AlCo₂Si₃ (space group Pn-3m, cubic) by DFT-LDA → cell volume per atom 12.8 Å^3/atom